Relaxed structures from a DFT study of Ti on Si's site next to interstitial N in SiC (P63mc)

They can include metastable forms and reference structures, such as a clean host or a free molecule. Learned potentials proposed many of the starting structures, and made any amorphous part.

A periodic cell (C200NSi199Ti, net moment 1 μB), relaxed in DD-r2SCAN (15.1% exact exchange):
401
Lattice="15.3472 0 0 -7.6736 13.2911 0 0 0 20.0951" pbc="T T T"
Si 3.067 5.315 0
Si 12.276 5.316 -0.002
Si 1.532 7.974 -0.001
Si -0.003 10.632 0
Si -4.607 13.29 0.022
C 6.15 0.004 1.87
C 9.21 0.002 1.879
C 12.27 0.001 1.876
C 15.326 0.003 1.861
C 1.52 2.665 1.867
C 4.613 2.667 1.87
C 7.674 2.659 1.883
C 10.742 2.659 1.882
C 13.808 2.658 1.881
C -0.005 5.317 1.881
C 3.066 5.315 1.884
C 6.141 5.317 1.879
C 9.208 5.316 1.882
C 12.276 5.316 1.882
C -1.537 7.971 1.881
C 1.531 7.973 1.883
C 4.6 7.972 1.881
C 7.67 7.968 1.876
C 10.74 7.972 1.881
C -3.071 10.618 1.867
C -0.003 10.632 1.884
C 3.065 10.631 1.881
C 6.132 10.629 1.879
C 9.2 10.614 1.861
C -4.609 13.289 1.939
Si -0.005 1.768 2.506
Si 3.066 1.819 2.497
Si 6.14 1.773 2.51
Si 9.209 1.772 2.511
Si 12.275 1.771 2.509
Si -1.538 4.429 2.511
Si 1.527 4.433 2.512
Si 4.608 4.437 2.512
Si 7.674 4.431 2.511
Si 10.742 4.43 2.511
Si -3.072 7.087 2.511
Si -0.004 7.086 2.511
Si 3.065 7.087 2.511
Si 6.136 7.087 2.507
Si 9.205 7.087 2.509
Si -4.611 9.745 2.506
Si -1.537 9.74 2.512
Si 1.531 9.745 2.511
Si 4.598 9.744 2.509
Si 7.664 9.736 2.507
Si -6.192 12.375 2.497
Si -3.031 12.379 2.497
Si 0.007 12.405 2.512
Si 3.067 12.404 2.507
Si 6.125 12.403 2.507
C 3.071 1.952 4.344
C -6.31 12.307 4.328
C -2.913 12.317 4.344
C -0.004 1.763 4.401
C 6.145 1.776 4.406
C 9.214 1.774 4.403
C 12.274 1.771 4.401
C -1.538 4.429 4.402
C 7.678 4.435 4.403
C 10.744 4.431 4.402
C 1.517 4.451 4.405
C 4.622 4.461 4.4
C -3.073 7.087 4.402
C -0.004 7.087 4.402
C 3.063 7.088 4.401
C 6.133 7.089 4.396
C 9.205 7.087 4.401
C -4.615 9.748 4.401
C -1.526 9.722 4.405
C 1.53 9.742 4.401
C 4.59 9.739 4.398
C 7.644 9.711 4.394
C 0.035 12.406 4.4
C 3.066 12.4 4.396
C 6.093 12.398 4.394
Ti 3.078 0.005 4.841
Si 9.226 0.001 5.021
Si 1.523 2.678 5.017
Si 4.624 2.698 5.024
Si 7.684 2.664 5.025
Si 10.747 2.661 5.023
Si 13.81 2.654 5.021
Si -3.07 5.316 5.022
Si -0.008 5.323 5.023
Si 3.068 5.317 5.02
Si 6.148 5.332 5.021
Si 9.212 5.319 5.023
Si -1.534 7.965 5.023
Si 1.53 7.972 5.021
Si 4.597 7.971 5.019
Si 7.661 7.962 5.02
Si 10.738 7.976 5.021
Si -3.058 10.613 5.017
Si 0 10.632 5.02
Si 3.062 10.629 5.019
Si 6.122 10.623 5.013
Si 9.164 10.611 5.012
Si -1.491 13.289 5.024
Si 4.586 13.287 5.02
Si 7.632 13.264 5.012
N 3.782 0.412 6.59
C -5.031 13.045 6.825
C 6.282 0.015 6.919
C 9.254 0.001 6.907
C 1.545 2.634 6.911
C -1.534 2.656 6.909
C 7.706 2.677 6.915
C 10.756 2.663 6.91
C 4.688 2.776 6.919
C -3.065 5.319 6.908
C 0 5.314 6.909
C 3.068 5.31 6.908
C 9.219 5.326 6.91
C 6.162 5.356 6.907
C -4.606 7.977 6.909
C -1.537 7.976 6.909
C 1.529 7.972 6.907
C 4.594 7.969 6.905
C 7.659 7.96 6.906
C -0.006 10.636 6.908
C 3.059 10.627 6.905
C 6.111 10.617 6.902
C 9.136 10.558 6.905
C -3.086 10.654 6.911
C 4.583 13.286 6.906
C 7.572 13.266 6.905
Si 7.769 0.901 7.546
Si 10.758 0.89 7.54
Si 13.765 0.881 7.538
Si 0.003 3.543 7.537
Si 3.087 3.541 7.546
Si 12.286 3.55 7.537
Si 6.199 3.62 7.546
Si 9.233 3.559 7.539
Si -1.533 6.204 7.539
Si 1.535 6.2 7.535
Si 4.605 6.203 7.536
Si 7.684 6.214 7.54
Si 10.752 6.207 7.537
Si 9.18 8.822 7.538
Si -3.07 8.864 7.537
Si -0.002 8.863 7.535
Si 3.063 8.857 7.534
Si 6.127 8.85 7.534
Si -1.529 11.537 7.546
Si 1.536 11.52 7.536
Si 4.589 11.514 7.534
Si 7.632 11.495 7.537
Si 1.372 0.874 7.557
Si 4.928 1.074 7.599
Si -4.696 11.385 7.557
C 1.515 0.89 9.429
C 4.635 0.904 9.423
C 7.695 0.896 9.436
C 10.749 0.89 9.432
C 13.804 0.887 9.43
C 0.001 3.545 9.427
C 3.074 3.542 9.434
C 12.283 3.548 9.428
C 6.158 3.559 9.436
C 9.221 3.552 9.43
C -1.532 6.204 9.428
C 1.536 6.202 9.426
C 4.607 6.201 9.428
C 7.68 6.206 9.432
C 10.749 6.206 9.428
C -3.068 8.862 9.427
C 0 8.863 9.426
C 3.068 8.86 9.426
C 6.136 8.858 9.427
C 9.204 8.854 9.43
C -4.611 11.501 9.429
C -1.535 11.525 9.434
C 1.535 11.522 9.428
C 4.6 11.518 9.427
C 7.665 11.514 9.429
Si 3.07 0.001 10.007
Si -1.534 2.659 10.05
Si -3.066 5.319 10.049
Si 0.001 5.318 10.048
Si 3.071 5.318 10.049
Si -4.604 7.975 10.05
Si -1.533 7.976 10.048
Si 1.534 7.975 10.047
Si 4.602 7.974 10.048
Si 0.002 10.634 10.049
Si 3.068 10.632 10.048
Si 6.132 10.629 10.049
Si 6.163 0.001 10.062
Si 9.22 0.002 10.057
Si 1.533 2.662 10.052
Si 4.617 2.679 10.062
Si 7.69 2.668 10.057
Si 10.751 2.662 10.051
Si 6.146 5.327 10.057
Si 9.215 5.322 10.051
Si 7.671 7.974 10.053
Si -3.068 10.63 10.052
Si 9.196 10.624 10.055
Si 4.602 13.29 10.053
Si 7.66 13.285 10.055
C 3.076 0.004 11.905
C 6.146 0.004 11.937
C 9.213 0 11.938
C 12.278 -0.001 11.936
C 15.345 -0.001 11.935
C -1.533 2.659 11.933
C 1.536 2.659 11.933
C 4.611 2.663 11.937
C 7.68 2.662 11.938
C 10.747 2.66 11.934
C -3.067 5.318 11.933
C 0.001 5.317 11.932
C 3.071 5.317 11.933
C 6.141 5.321 11.938
C 9.212 5.319 11.934
C -4.603 7.977 11.933
C -1.534 7.976 11.932
C 1.535 7.975 11.931
C 4.603 7.975 11.932
C 7.673 7.976 11.936
C -3.068 10.634 11.933
C 0.001 10.634 11.933
C 3.069 10.632 11.932
C 6.136 10.632 11.933
C 9.206 10.632 11.935
Si 0.001 1.773 12.561
Si 3.073 1.773 12.554
Si 6.146 1.776 12.565
Si 9.214 1.774 12.564
Si 12.28 1.772 12.562
Si -1.533 4.431 12.561
Si 1.536 4.431 12.562
Si 4.606 4.436 12.565
Si 7.677 4.435 12.564
Si 10.746 4.432 12.562
Si -3.068 7.09 12.561
Si 0 7.089 12.56
Si 3.069 7.089 12.561
Si 6.138 7.092 12.564
Si 9.209 7.091 12.562
Si -4.604 9.748 12.561
Si -1.534 9.748 12.562
Si 1.535 9.746 12.561
Si 4.602 9.746 12.562
Si 7.671 9.748 12.564
Si -6.135 12.408 12.552
Si -3.068 12.408 12.554
Si 0.005 12.405 12.565
Si 3.072 12.403 12.564
Si 6.138 12.403 12.564
C 0.001 1.772 14.449
C 3.071 1.771 14.446
C -1.534 4.431 14.449
C -3.069 7.089 14.449
C 0 7.089 14.449
C -4.604 9.748 14.449
C -6.135 12.407 14.444
C -3.07 12.407 14.446
C 6.141 1.774 14.452
C 9.21 1.773 14.452
C 12.279 1.772 14.45
C 1.535 4.43 14.45
C 4.604 4.431 14.453
C 7.675 4.432 14.452
C 10.744 4.431 14.451
C 3.069 7.089 14.45
C 6.138 7.09 14.452
C 9.208 7.09 14.45
C -1.535 9.748 14.45
C 1.534 9.747 14.45
C 4.603 9.747 14.451
C 7.673 9.748 14.452
C 0.001 12.405 14.453
C 3.07 12.404 14.452
C 6.139 12.405 14.452
Si 0.002 0 15.069
Si 3.071 0.001 15.07
Si 6.139 0.001 15.072
Si 9.21 0 15.073
Si 12.278 0 15.071
Si -1.535 2.659 15.07
Si 1.536 2.657 15.07
Si 4.605 2.658 15.072
Si 7.676 2.66 15.072
Si 10.744 2.659 15.072
Si -3.069 5.317 15.071
Si 0 5.317 15.07
Si 3.069 5.317 15.072
Si 6.139 5.318 15.073
Si 9.209 5.318 15.072
Si -4.604 7.975 15.07
Si -1.534 7.975 15.07
Si 1.534 7.975 15.072
Si 4.603 7.975 15.073
Si 7.673 7.975 15.071
Si -6.138 10.635 15.069
Si -3.07 10.635 15.07
Si 0 10.633 15.072
Si 3.069 10.632 15.073
Si 6.138 10.633 15.072
C 0.001 0 16.953
C 3.069 0 16.954
C 6.137 0.001 16.955
C 9.208 0 16.954
C 12.276 -0.001 16.953
C -1.536 2.659 16.951
C 1.535 2.657 16.954
C 4.603 2.657 16.955
C 7.674 2.659 16.953
C 10.743 2.659 16.954
C -3.07 5.317 16.954
C -0.001 5.317 16.953
C 3.068 5.316 16.955
C 6.138 5.317 16.954
C 9.208 5.317 16.954
C -4.604 7.974 16.951
C -1.535 7.975 16.953
C 1.533 7.974 16.955
C 4.602 7.974 16.955
C 7.672 7.974 16.953
C -6.139 10.634 16.953
C -3.071 10.634 16.954
C -0.001 10.632 16.955
C 3.068 10.632 16.955
C 6.137 10.632 16.954
Si 1.536 0.884 17.586
Si 4.601 0.885 17.587
Si 7.674 0.887 17.581
Si 10.742 0.887 17.582
Si 13.81 0.887 17.579
Si -0.002 3.545 17.58
Si 3.069 3.545 17.583
Si 6.14 3.545 17.581
Si 9.208 3.545 17.583
Si 12.277 3.545 17.582
Si -1.536 6.202 17.582
Si 1.534 6.202 17.584
Si 4.603 6.202 17.584
Si 7.673 6.202 17.582
Si 10.743 6.202 17.582
Si -3.071 8.859 17.58
Si -0.001 8.86 17.584
Si 3.068 8.86 17.584
Si 6.137 8.86 17.583
Si 9.208 8.859 17.579
Si -4.605 11.521 17.586
Si -1.535 11.519 17.583
Si 1.533 11.519 17.584
Si 4.602 11.519 17.583
Si 7.671 11.518 17.581
C 1.535 0.884 19.479
C 4.6 0.884 19.48
C 7.674 0.888 19.468
C 10.741 0.887 19.47
C 13.807 0.888 19.464
C -0.005 3.545 19.467
C 3.068 3.544 19.471
C 6.141 3.545 19.468
C 9.208 3.544 19.472
C 12.276 3.545 19.471
C -1.537 6.202 19.471
C 1.533 6.202 19.473
C 4.602 6.201 19.473
C 7.673 6.201 19.47
C 10.742 6.201 19.471
C -3.071 8.857 19.467
C -0.002 8.86 19.473
C 3.067 8.86 19.473
C 6.136 8.859 19.471
C 9.207 8.855 19.464
C -4.607 11.521 19.478
C -1.536 11.518 19.471
C 1.532 11.519 19.473
C 4.601 11.518 19.471
C 7.67 11.517 19.468
Si 6.143 0.001 20.089
Si 9.208 0.001 20.091
Si 12.274 0.001 20.09
Si 15.337 0.001 20.085
Si 1.528 2.661 20.087
Si 4.607 2.661 20.089
Si 7.674 2.659 20.093
Si 10.742 2.658 20.093
Si 13.809 2.658 20.091
Si -0.003 5.316 20.092
Si 6.139 5.316 20.091
Si 9.207 5.316 20.093
Si -1.537 7.973 20.092
Si 4.602 7.973 20.093
Si 7.672 7.972 20.09
Si 10.741 7.973 20.091
Si -3.071 10.626 20.087
Si 3.066 10.632 20.093
Si 6.136 10.631 20.092
Si 9.204 10.625 20.085

A periodic cell (C200NSi199Ti, charge -1), relaxed in DD-r2SCAN (15.1% exact exchange):
401
Lattice="15.3472 0 0 -7.6736 13.2911 0 0 0 20.0951" pbc="T T T"
Si 9.216 0.005 -0.002
Si -1.53 2.66 0
Si 10.749 2.661 0
Si -3.065 5.319 0.003
Si 0.002 5.317 0
Si 3.073 5.315 0
Si 6.146 5.322 -0.002
Si 9.214 5.321 0
Si -4.601 7.978 0
Si -1.534 7.977 0
Si 1.536 7.976 0.002
Si 4.607 7.976 0.002
Si 0 10.637 0
Si 3.072 10.635 0.002
Si 6.144 10.636 -0.001
C 3.169 0.058 1.693
C 15.333 0.002 1.804
C 9.202 10.62 1.804
C 6.164 0.012 1.856
C 9.22 0.004 1.88
C 12.287 0.002 1.882
C -1.525 2.652 1.886
C 1.531 2.654 1.867
C 4.627 2.674 1.856
C 7.685 2.665 1.878
C 10.75 2.661 1.883
C -3.066 5.319 1.886
C 0.001 5.316 1.882
C 3.072 5.315 1.884
C 6.148 5.325 1.88
C 9.214 5.322 1.883
C -4.605 7.987 1.886
C -1.535 7.977 1.882
C 1.535 7.975 1.885
C 4.606 7.976 1.886
C 7.679 7.982 1.882
C -3.075 10.632 1.867
C -0.001 10.636 1.884
C 3.071 10.634 1.886
C 6.141 10.635 1.888
Si -6.067 12.447 2.156
Si 0.017 1.744 2.513
Si 3.085 1.785 2.472
Si 6.147 1.777 2.501
Si 9.215 1.775 2.511
Si 12.285 1.772 2.514
Si -1.53 4.425 2.514
Si 1.535 4.423 2.513
Si 4.615 4.434 2.509
Si 7.68 4.435 2.511
Si 10.747 4.433 2.514
Si -3.072 7.095 2.514
Si -0.002 7.088 2.513
Si 3.07 7.087 2.514
Si 6.145 7.094 2.513
Si 9.211 7.095 2.514
Si 1.533 9.749 2.514
Si 4.606 9.748 2.517
Si -4.621 9.776 2.513
Si -1.541 9.751 2.513
Si 7.684 9.76 2.513
Si -3.051 12.412 2.472
Si 0.008 12.413 2.509
Si 3.077 12.409 2.513
Si 6.155 12.408 2.513
N -5.699 12.659 3.717
C 3.095 1.939 4.331
C -2.913 12.344 4.331
C 0.001 1.744 4.415
C 6.151 1.779 4.395
C 9.214 1.775 4.402
C 12.275 1.772 4.406
C -1.537 4.426 4.406
C 1.519 4.444 4.403
C 7.679 4.434 4.402
C 10.744 4.431 4.404
C 4.624 4.459 4.4
C -3.074 7.09 4.406
C -0.004 7.087 4.403
C 3.066 7.088 4.403
C 6.135 7.085 4.404
C 9.207 7.087 4.406
C -1.531 9.727 4.403
C 1.532 9.744 4.403
C 4.598 9.743 4.406
C 7.654 9.71 4.411
C -4.629 9.763 4.415
C 0.034 12.408 4.4
C 3.064 12.404 4.404
C 6.097 12.407 4.411
C -6.335 12.292 4.88
Ti 3.108 0.022 4.979
Si 9.217 0.002 5.024
Si 12.257 0 5.03
Si 1.539 2.662 5.014
Si 4.619 2.689 5.016
Si 7.678 2.661 5.021
Si 10.744 2.66 5.026
Si 13.815 2.651 5.03
Si -0.005 5.319 5.025
Si 3.068 5.314 5.019
Si 6.144 5.324 5.024
Si 9.21 5.317 5.026
Si 12.276 5.316 5.025
Si -1.535 7.97 5.025
Si 1.531 7.973 5.022
Si 4.601 7.972 5.024
Si 7.663 7.957 5.03
Si 10.737 7.981 5.03
Si -3.064 10.636 5.014
Si -0.003 10.634 5.019
Si 3.065 10.632 5.024
Si 6.133 10.63 5.028
Si -1.501 13.289 5.016
Si 15.24 0.008 5.17
Si 9.161 10.536 5.17
C 6.136 0.002 6.91
C 9.202 0.001 6.911
C 12.26 0.002 6.921
C 1.529 2.647 6.91
C 4.604 2.656 6.91
C 7.672 2.657 6.909
C 10.739 2.658 6.912
C 13.803 2.656 6.92
C -0.006 5.313 6.911
C 3.065 5.311 6.907
C 6.136 5.312 6.911
C 9.206 5.313 6.912
C 12.274 5.315 6.91
C -1.541 7.972 6.911
C 1.529 7.972 6.908
C 4.599 7.97 6.91
C 7.666 7.959 6.921
C 10.736 7.968 6.92
C -3.082 10.634 6.91
C -0.008 10.632 6.907
C 3.062 10.631 6.91
C 6.13 10.628 6.918
C 15.28 0.012 7.029
C 9.185 10.569 7.029
C -4.615 13.285 7.071
Si 7.666 0.884 7.537
Si 10.731 0.885 7.542
Si -0.002 3.537 7.539
Si 3.064 3.533 7.534
Si 6.133 3.539 7.537
Si 9.204 3.542 7.537
Si 12.273 3.546 7.54
Si -1.538 6.201 7.538
Si 1.531 6.198 7.534
Si 4.599 6.196 7.535
Si 7.666 6.193 7.542
Si 10.742 6.199 7.54
Si -3.077 8.863 7.539
Si -0.006 8.86 7.534
Si 3.064 8.858 7.535
Si 6.134 8.854 7.542
Si -1.547 11.52 7.534
Si 1.526 11.518 7.535
Si 4.596 11.518 7.542
Si 1.523 0.871 7.573
Si 4.594 0.88 7.564
Si 13.775 0.896 7.595
Si 9.198 8.823 7.595
Si -4.624 11.517 7.573
Si 7.656 11.509 7.586
C 7.671 0.885 9.429
C 10.734 0.886 9.434
C -0.007 3.543 9.433
C 3.064 3.54 9.43
C 6.136 3.543 9.429
C 9.204 3.542 9.429
C 12.271 3.546 9.432
C -1.539 6.201 9.429
C 1.531 6.2 9.426
C 4.6 6.199 9.427
C 7.668 6.195 9.434
C 10.741 6.197 9.432
C -3.075 8.856 9.433
C -0.004 8.859 9.426
C 3.065 8.859 9.427
C 6.135 8.856 9.435
C -1.542 11.518 9.43
C 1.529 11.518 9.427
C 4.598 11.518 9.435
C 1.514 0.893 9.467
C 4.613 0.892 9.456
C 13.785 0.895 9.471
C 9.202 8.833 9.471
C -4.609 11.498 9.467
C 7.663 11.513 9.467
Si 9.201 -0.001 10.048
Si 7.67 2.656 10.047
Si 10.738 2.658 10.05
Si -0.004 5.314 10.047
Si 3.065 5.312 10.045
Si 6.134 5.312 10.048
Si 9.205 5.313 10.05
Si -1.539 7.973 10.047
Si 1.53 7.972 10.045
Si 4.599 7.971 10.048
Si -0.007 10.632 10.045
Si 3.063 10.631 10.048
Si -4.61 13.288 10.047
Si 6.137 0 10.054
Si 12.262 -0.001 10.065
Si 15.333 0.003 10.068
Si 1.527 2.658 10.058
Si 4.603 2.657 10.054
Si 13.803 2.664 10.063
Si 12.274 5.315 10.05
Si 7.665 7.962 10.065
Si 10.743 7.964 10.063
Si -3.074 10.627 10.058
Si 6.13 10.628 10.062
Si 9.203 10.619 10.068
C 3.067 -0.001 11.937
C 15.339 -0.001 11.949
C -1.539 2.663 11.944
C 1.531 2.663 11.941
C 4.602 2.662 11.937
C 7.672 2.658 11.932
C 10.74 2.658 11.935
C -0.002 5.317 11.933
C 3.066 5.317 11.931
C 6.136 5.315 11.933
C 9.206 5.315 11.935
C 12.276 5.316 11.935
C -4.602 7.969 11.944
C -1.535 7.973 11.933
C 1.532 7.973 11.931
C 4.599 7.972 11.933
C 7.666 7.969 11.944
C -3.067 10.628 11.941
C -0.002 10.63 11.931
C 3.065 10.63 11.933
C 6.13 10.628 11.943
C 9.203 10.627 11.949
C -1.533 13.288 11.937
C 1.532 13.289 11.933
C 4.595 13.288 11.944
Si -0.003 1.774 12.565
Si 3.067 1.772 12.558
Si 6.137 1.771 12.558
Si 9.206 1.771 12.56
Si 12.274 1.772 12.564
Si -1.536 4.433 12.564
Si 1.533 4.433 12.561
Si 4.601 4.432 12.559
Si 7.671 4.43 12.56
Si 10.742 4.43 12.562
Si -3.068 7.087 12.564
Si -0.001 7.088 12.56
Si 3.066 7.087 12.559
Si 6.132 7.086 12.564
Si 9.206 7.086 12.564
Si -4.604 9.744 12.565
Si -1.534 9.744 12.561
Si 1.532 9.745 12.559
Si 4.597 9.743 12.563
Si 7.667 9.743 12.567
Si -6.141 12.404 12.562
Si -3.071 12.403 12.558
Si 0 12.402 12.559
Si 3.063 12.401 12.564
Si 6.132 12.402 12.567
C 3.07 1.776 14.445
C 6.141 1.774 14.445
C 9.209 1.772 14.449
C 1.535 4.436 14.449
C 4.603 4.437 14.446
C 7.673 4.432 14.449
C 3.068 7.09 14.45
C -1.53 9.744 14.449
C 1.535 9.745 14.45
C -6.139 12.405 14.448
C -3.067 12.404 14.445
C 0.005 12.402 14.446
C -0.001 1.775 14.451
C 12.277 1.772 14.452
C -1.534 4.434 14.452
C 10.744 4.431 14.452
C -3.066 7.088 14.452
C 0.001 7.089 14.45
C 6.135 7.089 14.451
C 9.208 7.088 14.452
C -4.602 9.745 14.451
C 4.6 9.745 14.452
C 7.669 9.745 14.452
C 3.067 12.402 14.451
C 6.135 12.403 14.452
Si -0.002 0 15.063
Si 3.072 0.002 15.059
Si 9.209 -0.001 15.07
Si -1.535 2.661 15.068
Si 1.536 2.663 15.063
Si 4.605 2.665 15.058
Si 7.675 2.659 15.067
Si 10.743 2.659 15.072
Si -3.068 5.317 15.074
Si 0.001 5.319 15.072
Si 3.069 5.319 15.07
Si 6.138 5.319 15.07
Si 9.209 5.317 15.072
Si -4.602 7.973 15.068
Si -1.532 7.975 15.072
Si 1.535 7.975 15.072
Si 4.602 7.974 15.073
Si 7.67 7.974 15.069
Si -6.14 10.632 15.063
Si -3.065 10.632 15.063
Si 0.002 10.632 15.07
Si 3.068 10.631 15.073
Si 6.135 10.631 15.069
Si -1.529 13.289 15.058
Si 4.601 13.289 15.069
C -0.002 0.002 16.94
C 3.078 0.005 16.935
C 6.153 -0.001 16.933
C 12.276 -0.001 16.949
C -1.534 2.664 16.948
C 1.537 2.666 16.941
C 4.61 2.672 16.933
C 7.679 2.662 16.949
C -4.599 7.973 16.948
C 7.672 7.974 16.949
C -6.138 10.631 16.94
C -3.062 10.631 16.942
C 6.136 10.631 16.949
C 9.214 0 16.952
C 10.746 2.66 16.955
C -3.067 5.318 16.956
C 0.002 5.32 16.954
C 3.071 5.32 16.953
C 6.142 5.321 16.952
C 9.211 5.319 16.955
C -1.531 7.975 16.954
C 1.536 7.976 16.956
C 4.604 7.976 16.956
C 0.004 10.633 16.953
C 3.07 10.633 16.956
Si 4.627 0.899 17.541
Si 1.536 0.893 17.555
Si 7.682 0.889 17.575
Si 10.746 0.888 17.583
Si 13.808 0.892 17.566
Si 0.002 3.547 17.579
Si 3.073 3.547 17.575
Si 9.212 3.547 17.583
Si 12.281 3.547 17.585
Si 6.145 3.55 17.575
Si -1.532 6.204 17.585
Si 1.537 6.204 17.585
Si 4.606 6.204 17.585
Si 7.676 6.205 17.583
Si 10.746 6.204 17.585
Si -3.067 8.861 17.579
Si 0.002 8.862 17.585
Si 3.071 8.862 17.586
Si 6.14 8.862 17.583
Si 9.211 8.855 17.566
Si -4.598 11.517 17.555
Si -1.531 11.521 17.575
Si 1.537 11.52 17.585
Si 4.605 11.52 17.583
Si 7.672 11.518 17.564
C 1.539 0.893 19.43
C 4.652 0.914 19.4
C 13.802 0.897 19.445
C 9.212 8.847 19.445
C -4.597 11.52 19.43
C 7.672 11.518 19.444
C 7.691 0.893 19.46
C 10.749 0.889 19.471
C 0.002 3.547 19.466
C 3.075 3.546 19.464
C 9.217 3.549 19.471
C 12.283 3.548 19.474
C 6.153 3.556 19.46
C -1.531 6.205 19.473
C 1.538 6.204 19.474
C 4.608 6.205 19.474
C 7.679 6.207 19.471
C 10.748 6.206 19.474
C -3.067 8.861 19.466
C 0.002 8.863 19.474
C 3.072 8.862 19.476
C 6.141 8.863 19.473
C -1.531 11.523 19.464
C 1.538 11.521 19.474
C 4.607 11.521 19.473
Si 3.125 0.033 19.978
Si 15.333 0.012 20.035
Si 9.211 10.615 20.035
Si 6.155 0.012 20.074
Si 12.282 0.004 20.093
Si 1.536 2.656 20.082
Si 4.622 2.667 20.074
Si 7.682 2.664 20.09
Si 7.679 7.977 20.093
Si -3.071 10.636 20.082
